DFT results

tetragonal titanium tantalum antimonide (Ti$_5$TaSb$_2$) in P$\bar{4}$m2, +1% axial strain in the [001] direction
functional: r2SCAN
mean transverse strain: -0.270 %

Cs4RbCuSb2 in R-3m, +1% uniaxial strain along [1-100]
functional: HSE06
mean transverse strain: -0.246 %

tetragonal intermetallic Ti$_3$Cu$_4$ in I4/mmm, -1.5% axial strain in the [110] direction
functional: PBEsol
mean transverse strain: 0.378 %

high quartz (O$_2$Si), -2.4% axial strain in the [0001] direction
functional: HSE06
mean transverse strain: 0.984 %